Q: What does r2SCAN+U give for triclinic Fe2NbV3(PO4)6 [#1]?
A: The B/G is 2.49, the longitudinal speed of sound is 7.80 km s⁻¹, the S-wave velocity VS is 3.99 km s⁻¹, the vm is 4.47 km s⁻¹, the characteristic Debye temperature Θ is 575 K and the minimum lattice contribution to the thermal conductivity is 1.6 W/mK.

Task: estimate the DFT (r2SCAN) result for orthorhombic Mn5Ga3Ge2 [#63] (remark: metallic, and in good metals electrons carry most of the heat).
Answer: B/G 1.23, longitudinal speed of sound 4.36 km s⁻¹, S-wave velocity VS 2.72 km s⁻¹, vm 3.00 km s⁻¹, characteristic Debye temperature Θ 360 K and minimum lattice contribution to the thermal conductivity 0.89 W/mK